formula & system & method & remark & result \\
\hline
Sr-site co-substituted SrTiO₃ perovskite (1 Bi + 1 Na, 8-f.u. cell) & minimum-energy configuration among those examined, symmetry P1, at zero applied stress & PBEsol & not checked against measurements; functionals give different space groups & lowest zone-center optical phonon (40-atom cell, no LO-TO splitting) 25 cm-1; highest zone-center optical phonon (40-atom cell, no LO-TO splitting) 821 cm-1 \\
2 B_Mg + 2 N_O in 16-formula-unit rock-salt MgO & lowest arrangement found, stress-free, space group Cc & PBEsol & not checked against measurements; the rock-salt cell is probably only metastable & lowest zone-center optical phonon (32-atom cell, no LO-TO splitting) 176 cm-1; highest zone-center optical phonon (32-atom cell, no LO-TO splitting) 1235 cm-1 \\
anatase TiO2 with 1 Mg for Ti and 2 Sb for Ti in 16 formula units & lowest arrangement found, stress-free, space group C2 & PBEsol & not checked against measurements & lowest zone-center optical phonon (48-atom cell, no LO-TO splitting) 66 cm-1; highest zone-center optical phonon (48-atom cell, no LO-TO splitting) 840 cm-1 \\
Ruddlesden-Popper Ba3Hf2O7 & (001) film at -2% biaxial strain, space group Ccce & PBEsol & not checked against measurements & lowest zone-center optical phonon (24-atom cell, no LO-TO splitting) 61 cm-1; highest zone-center optical phonon (24-atom cell, no LO-TO splitting) 851 cm-1 \\